Calculated properties

RPBE run on Tm2Rh3Ge5 (C2/c), (001) surface finished: energy of adsorption of OH (GGA-RPBE) = -0.66 eV
RPBE run on Ni₃S₈ (10-11) (No. 148) finished: energy of adsorption of OH (GGA-RPBE) = 0.93 eV, energy of adsorption of OOH (GGA-RPBE) = 4.25 eV, RPBE adsorption energy difference (OH minus OOH) = -3.321 eV
RPBE run on ZrB (0001) (No. 166) finished: energy of adsorption of OH (GGA-RPBE) = -2.36 eV
RPBE run on Ta₅GaB₂ (001) (No. 140) finished: energy of adsorption of OH (GGA-RPBE) = -2.033 eV
RPBE run on Mg₈Au₆Al (2-1-13) (No. 148) finished: energy of adsorption of OH (GGA-RPBE) = -0.77 eV
RPBE run on LiMgIn (No. 194) finished: energy of adsorption of OH (GGA-RPBE) = -1.49 eV, RPBE adsorption energy difference ΔE_Cl − ΔE_OH = -0.297 eV
RPBE run on β-Y₅Mg₂₄ (110) finished: energy of adsorption of OH (GGA-RPBE) = -1.99 eV, DFT-RPBE adsorption energy E_ads of Cl = -2.47 eV, RPBE adsorption energy difference ΔE_Cl − ΔE_OH = -0.478 eV
RPBE run on Cu₂Mo₃Se₄ (001) (No. 2), slab: large finished: energy of adsorption of OH (GGA-RPBE) = -0.032 eV
RPBE run on CrGa₂ (110) (No. 139), slab: large finished: energy of adsorption of OH (GGA-RPBE) = -0.124 eV
RPBE run on NiAs-type CuSn (11-22), slab: large finished: energy of adsorption of OH (GGA-RPBE) = 0.13 eV
RPBE run on CuPd₅Se₈ (No. 12), slab: large (remark: +0.97 eV on another face) finished: energy of adsorption of OH (GGA-RPBE) = 1.18 eV
RPBE run on Ni₆SnSb (001) (No. 25) finished: energy of adsorption of OH (GGA-RPBE) = 0.47 eV, DFT-RPBE adsorption energy E_ads of Cl = -0.50 eV, RPBE adsorption energy difference ΔE_Cl − ΔE_OH = -0.975 eV
RPBE run on Ag₅Sn₂ (No. 15) (remark: +0.40 eV on another face) finished: energy of adsorption of OH (GGA-RPBE) = 0.61 eV
RPBE run on Mn4FeGa (Cmmm), (100) surface, slab: large (remark: relaxed again to an a axis 18% shorter than its try's) finished: energy of adsorption of OH (GGA-RPBE) = -0.80 eV, energy of adsorption of OOH (GGA-RPBE) = 2.95 eV, RPBE adsorption energy difference (OH minus OOH) = -3.757 eV
RPBE run on Li₃Cu₁₃ (No. 38) (remark: −1.12 eV on another face) finished: energy of adsorption of OH (GGA-RPBE) = -0.43 eV
RPBE run on Zr₂TiN₂ (No. 71), slab: large (remark: −1.36 eV on another face) finished: energy of adsorption of OH (GGA-RPBE) = -1.655 eV